Q: What does revPBE give for Mn3Pt (P6_3/mmc, no. 194) (+4.5% uniaxial deformation along [1-100], cell otherwise fixed) (remark: doubtful: it includes the strain energy of another functional's geometry)?
A: The strain energy per atom is -30.95 meV per atom.

Q: What does DFT (PBEsol) give for Mg4HfZrO8 (C2/m, no. 12) (keeping the Mg4HfTiO8 lattice) (remark: doubtful)?
A: The reciprocal of the direction-averaged inverse hole effective mass is 1.544 mₑ.

Task: estimate the PET-OMat-S (machine-learned potential) result for LaNdH6 (R-3m) (+1.5% biaxial strain in the (0001) plane).
Answer: volume per atom 10.7 Å^3/atom

Task: estimate the r²SCAN+rVV10 result for mackinawite (ferrous sulfide) (P4/nmm, no. 129) (keeping the FeSe lattice) (remark: doubtful).
Answer: C13 -1.09 GPa, C33 2.77 GPa, C44 5.16 GPa and Hill-averaged Poisson ratio 0.175

Task: estimate the DFT (PBEsol) result for potassium niobium oxide (Pm-3m, no. 221) ([111] axis strained uniaxially by -1.2%).
Answer: length of lattice vector a 3.979 Å, calculated density 4.744 g/cm³, average nearest-neighbor distance 2.152 Å, minimum first-shell coordination distance d_min of Nb 1.990 Å, d_max from Nb to its first coordination shell 1.990 Å and ⟨ε⊥⟩ 0.349 %
Experiment gives unstrained KNbO3 (cubic perovskite, Pm-3m) a density of 4.634 g/cm³ (calculated from crystal structure). Experiment gives unstrained KNbO3 (perovskite, Pm-3m) a = 4.02 Å (cubic perovskite cell).

Q: What does DFT-LDA give for W2SSeTe2 (P3m1, no. 156) (under 0.5 GPa)?
A: The effective mass of electrons is 0.43 mₑ.

Task: estimate the rev-vdW-DF2 result for h-boron nitride (P6_3/mmc, no. 194) (under biaxial strain of -0.75% in the (0001) plane).
Answer: out-of-plane strain normal to (0001) -0.112 %

Q: What does vdW-DF-cx give for Al4N3As (P3m1, no. 156) (keeping the Al4N3P lattice)?
A: The theoretical energy gap is 0.00 eV.

Q: What does GLLB-SC give for Mg4CBr4 (I4/mmm) (at 6 GPa)?
A: The effective mass of electrons is 0.22 mₑ.

Q: What does HSE06 hybrid DFT give for Na4CuPdF8 (P-1)?
A: The theoretical energy gap is 3.47 eV.

Task: estimate the rev-vdW-DF2 result for PbCdTe2 (P-6m2, no. 187) (under 4.5 GPa).
Answer: density of states within about 0.2 eV of the Fermi energy 0.452 states/eV per atom

Q: What does SevenNet-0 (machine-learned potential) give for Lu2S3 (R-3c) (-1% uniaxial strain along [11-20])?
A: The volume per atom is 23.8 Å^3/atom.